compound, space group, system, theory, result, measured
K3Au5Pb, Imma, -, r²SCAN, density of states at the Fermi level 0.20 per eV per atom, -
Ce2Pd3Si3, Pmmn, -, r²SCAN, volume per atom 19.2 Å³ per atom, -
Pd8Au2Al, C2/m, -, r²SCAN, density of states at the Fermi level 0.85 per eV per atom, -
Fe5RhIr2, I4/mmm, -, r²SCAN, small-sphere absorption in water over the 400–700 nm range 11 μm²/μm³; small-sphere absorption in water over the 700–1350 nm range 5.5 μm²/μm³, -
La2ZnGe6, Cmce, -, r²SCAN, PDOS(E_F) of lanthanum 5d orbitals per eV per atom of La 0.50; PDOS(E_F) of lanthanum 4f orbitals per eV per atom of La 0.11; PDOS(E_F) of zinc 3d orbitals per eV per atom of Zn 0.014; PDOS(E_F) of germanium 4s orbitals per eV per atom of Ge 0.037; PDOS(E_F) of germanium 4p orbitals per eV per atom of Ge 0.23, -
anti-CdCl2-type Y2C, -, -, r²SCAN+rVV10, small-sphere absorption in water over the 400–700 nm range 19 μm²/μm³; small-sphere absorption in water over the 700–1350 nm range 8.8 μm²/μm³, -
K3Ca2RhO6, C2/m, -, HSE, theoretical E_gap 1.69 eV, -
Sc4GeSiC, Cmcm, -, r²SCAN, density of states at the Fermi level 0.080 per eV per atom, -
NpPtGa5, P4/mmm, -, r²SCAN, density of states at the Fermi level with spin-orbit coupling 0.38 per eV per atom, -
PaSc2Fe2, Immm, -, r²SCAN, "color coordinate L* 81; CIELAB a* (+ red, − green) 1; CIE b* 3; chroma C* 3", -
Sr3LaPd4, P4/mmm, -, r²SCAN, "unscreened plasma energy of the conduction electrons 3.87 eV; minimum principal-axis bare plasma energy ħω_p,min 3.53 eV; energy of the lowest-lying plasmon 9.80 eV; −ε_1/ε_2 at 633 nm 0.37; fraction of incident sunlight absorbed by an opaque specimen 44 %; visible light transmittance of a 10 nm film 35 %", -
Ca3Au4Ge4, Immm, -, r²SCAN, small-sphere absorption in water over the 400–700 nm range 19 μm²/μm³; small-sphere absorption in water over the 700–1350 nm range 11 μm²/μm³, -
KAgBiCl5, C2/c, -, r²SCAN+rVV10, 6p orbital population per Bi atom (occupied states) 1.8; 3p orbital population per Cl atom (occupied states) 5.5; barycentre of the filled part of the Cl 3p band referenced to the valence band edge E_v -2.30 eV, -
SrCa2MoN4, Pbca, -, r²SCAN, volume per atom 16.5 Å³ per atom, -
Ba2Pd4AuGa3, P-4m2, -, r²SCAN, theoretical E_gap 0.00 eV, -
UMn4P2, P4_2/mnm, -, r²SCAN, ρλ along the worst axis 28.0 ×10⁻¹⁶ Ω m², -
LaPd4Bi4, I4/m, -, r²SCAN+rVV10, nearest-neighbour bond length d(Pd–Bi) 2.72 Å; nearest-neighbour bond length d(La–Pd) 3.09 Å, -
Co2PdSe6, C2/m, -, r²SCAN+rVV10, "color coordinate L* 77; CIELAB a* (+ red, − green) -3; CIE b* -2; chroma C* 3", -
Sc3Pt2, P-3m1, -, r²SCAN, enthalpy of formation -1.16 eV/atom, -
FeAuAl2, P4/mmm, -, r²SCAN, electric field gradient V_zz at Fe 2.64 ×10²¹ V/m²; asymmetry parameter of the electric field gradient at Fe 0.00; electric field gradient V_zz at Al 0.58 ×10²¹ V/m²; asymmetry parameter of the electric field gradient at Al 0.00; magnitude of C_Q(Al) 2.04 MHz; highest Al NQR frequency 0.612 MHz, -
Sc3HfZr2, Pmmn, -, r²SCAN, interband contribution to ε_2 at 0.5 eV 77; interband contribution to ε_2 at 0.75 eV 63; interband contribution to ε_2 at 1 eV 44; interband contribution to ε_2 at 1.25 eV 33; interband contribution to ε_2 at 1.5 eV 24; interband contribution to ε_2 at 2 eV 15, -
Ag5Au3S4, P1, -, r²SCAN, electron density-of-states effective mass 0.69 m_0; 300 K effective density of conduction-band states N_C 1.4e+19 cm⁻³; E_CB2 − E_CB1 0.15 eV; effective mass of a hole (m*_h) 1.5 m_0; hole density-of-states effective mass 2.4 m_0; VB effective density of states at 300 K 9.5e+19 cm⁻³, -
NiNpMoO6, P-31c, neptunium-237 Mössbauer spectra, r²SCAN, chemical isomer shift of neptunium with respect to NpAl2 -52 mm/s, -
Ca5AuIn4, P4/mmm, -, r²SCAN, "Drude plasma frequency 5.46 eV; square root of the mean-square Fermi velocity 8.11 ×10⁵ m/s; bulk resistivity × electron mean free path 14.3 ×10⁻¹⁶ Ω m²; ħω_p,min 4.85 eV; ω_p,max 5.75 eV; resistivity × MFP along the best axis 12.9 ×10⁻¹⁶ Ω m²", -
Li2Mn3TeO8, C2/c, -, HSE, largest absolute integrated magnetization in any Mn atomic sphere 4.16 μB, -
ZrTiF6, R-3m, -, r²SCAN+U, enthalpy of formation -3.77 eV/atom, -
spinel Y2MgS4, -, -, r²SCAN, rigidity modulus 26.7 GPa; elastic modulus 70.6 GPa; lateral contraction ratio ν 0.32; crystal density 3.17 g/cc; inverse volume compressibility 66.6 GPa; universal anisotropy index A^U 0.32, "Y2MgS4 (α, Yb3S4 type, Pnma): density 3.62 g/cm³ (low-temperature modification, direct density measurement)"
WPt9Cu2, P4/mmm, -, r²SCAN, density of states at the Fermi level with spin-orbit coupling 0.91 per eV per atom; atomisation energy per atom including spin-orbit effects 5.31 eV/atom, -
Zr4Sn, Imma, -, r²SCAN, nearest-neighbour Zr–Zr distance 2.91 Å; nearest-neighbour bond length d(Zr–Sn) 3.05 Å, -
SrCa2Ag2Al7, R-3m, -, r²SCAN, nearest-neighbour bond length d(Ag–Al) 2.72 Å; nearest-neighbour Al–Al distance 2.78 Å; nearest-neighbour bond length d(Ca–Al) 3.27 Å; nearest-neighbour bond length d(Sr–Ag) 3.27 Å, -
Sr2Ca3As3, P6_3/mcm, -, r²SCAN+rVV10, volume per atom 28.7 Å³ per atom, -
Ca2MgCr2O8·2H2O, P-1, -, r²SCAN+U, m_e* 8.30 m_0, -